Calculated properties

Calculations on a 5-layer stack of InSe in AbbA BccB CaaC AbbA CaaC stacking (stacking written from the bottom layer up, anion sites capitalized) with r2SCAN+rVV10 (remark: not checked against measurements) yield an atom-averaged electrostatic potential of layer 5 minus that of layer 4 (counting from the bottom) of -12.3 mV and a net electron transfer from layer 4 to the overlying layer 5 of -0.23 ×10¹² cm⁻².